First-principles data

compound, system, theory, remark, log10 of the uptake rate on Ru(0001) over that on HfO2 (350 °C)
bare Ru(0001) vs. a-HfO2 (6.7 OH/nm²), "initial uptake of tricarbonyl(trimethylenemethane)ruthenium after the inhibitor acetic acid (100 Pa; a layer with a one-molecule gap in each cell wherever it stays), under 10 Pa of precursor", transition-state theory on optB88-vdW//r2SCAN+rVV10 (no better than guessing on published processes), "r2SCAN+rVV10 missed its lab check on sticking probabilities; first steps on ideal surfaces, not a film's selectivity; one patch of a glass that a learned potential made; this approach missed its lab check on selectivity; uptake on HfO2 may be too high; uptake on Ru(0001) is rough", -5.6